Within HSE, RbK4F5(010) (No. 12) (7.6 Å film) is found to have a calculated band-gap energy of 6.3 eV.
Within LDA+U, Ba3Ti2MnO9 (P-3m1) is found to have a net spin moment of 0.2 Bohr magnetons per atom.
Within r²SCAN+rVV10, a chlorine dopant on an oxygen site (next to 1 Ge) in CaTiGeO5 (No. 15) (1 in 20) is found to have a total spin moment per cell of 1 μB and a largest local spin magnetic moment μ_spin of 0.411 μB.
CrMoPt2Ni12 (Cmmm) was studied in SevenNet-l3i5 (machine-learned potential), where its shear modulus (VRH average) equals 65.74 GPa, its VRH Young's modulus equals 179.0 GPa, its maximum zone-centre vibrational frequency of the computational cell equals 268.4 cm^-1, its E_mix (ref. CrPtNi6 and MoPtNi6, both Fmmm) equals -4.084 meV atom⁻¹, its νH equals 0.361 and its aggregate compressional wave velocity VP equals 5.240 km s⁻¹.
Within r²SCAN, a neutral missing molybdenum atom in TaNbWMo (No. 216) (32-atom cell, from the pure elements) is found to have an energy of formation of 3.3 eV.
A bismuth dopant on a sulfur site in 2H-niobium(IV) sulfide (No. 194) (1 in 16) was studied in rVV10, where its density of states within about 0.4 eV of the Fermi energy equals 0.699 states/eV per atom.
BaSrCd2Cr4O16 (No. 115) was studied in HSE, where its heat of formation equals -1.7 eV/atom.
Sc3CuZn3Si2(10-10) (No. 189) (16.6 Å film) was studied in r²SCAN+D3(BJ), where its density of states within about 0.2 eV of the Fermi energy equals 0.390 states/eV per atom.
Within LDA+U, MgMn2O8 (No. 164) is found to have a conduction-band effective mass of 3.02 mₑ.
Within HSE, Sc6Te2Se (No. 12) is found to have a density of states within about 0.2 eV of the Fermi energy of 0.481 states/eV per atom.
The (100) surface of Sr2PtI (P21/m) (12.3 Å film) was studied in TM (remark: doubtful: it includes the strain energy of another functional's geometry), where its surface energy per unit area equals 0.4 J/m^2.
La3Zn2Sn2(100) (No. 71) (8.9 Å film) was studied in r²SCAN+SOC, where its work function Φ equals 3.3 eV.
Within GGA-PBEsol, Y4C2Te (No. 166) is found to have a volume per atom of 22 Å^3/atom.
YAl2In3Te6 (C2/m) was studied in GGA-PBEsol, where its density of states within about 0.4 eV of the Fermi energy equals 0.323 states/eV per atom.
A magnesium dopant on a gold site in purple plague (gold dialuminide) (No. 225) (1 in 8) was studied in MVS, where its density of states within about 0.4 eV of the Fermi energy equals 0.258 states/eV per atom.
Within r²SCAN+SOC, Ta5Mo4(101) (No. 139) (12.1 Å film) is found to have a work function Φ of 3.8 eV.
Tl2MnCl6 (No. 225) was studied in r²SCAN, where its largest local spin magnetic moment μ_spin equals 2.974 μB.
Within GGA-PBEsol, CaSr3Ni (Fmm2) is found to have a volume per atom of 39 Å^3/atom.
Within MACE-MPA-0 (machine-learned potential), a silver dopant on a titanium site in L12 TiPt3 (1 in 8) is found to have a substitution energy E_sub of 2.8 eV.
Within GGA-PBEsol, FrCuO(100) (No. 63) (12.2 Å film) is found to have a surface energy per unit area of 0.2 J/m^2.
Within SCAN+rVV10, a neutral Te-on-Zn antisite (site 2 of 3) in Mg3Zn3S2Te4 (Cm) (36-atom cell, from the pure elements) (remark: doubtful: it includes the strain energy of another functional's geometry) is found to have an energy of formation of 2.6 eV.
TaNb2Rh3 (No. 123) was studied in HSE, where its density of states within about 0.4 eV of the Fermi energy equals 0.651 states/eV per atom.
The (010) surface of FeNi5 (Cmmm) (10.4 Å film) was studied in GGA-PBEsol, where its average nearest-neighbour interatomic distance equals 2.413 Å, its separation of the film's two opposite outermost atomic planes equals 8.536 Å and its minimum interatomic distance equals 2.390 Å.
Within HSE, a gold dopant on a tantalum site in ditantalum pentoxide (No. 65) (1 in 8) is found to have a calculated widest gap in the density of states around EF of 2.067 eV and a calculated energy of the lowest unoccupied state relative to the highest occupied state of 2.067 eV. In experiments on undoped Ta2O5 (phase not stated), the band gap is 4.2 eV (300 K).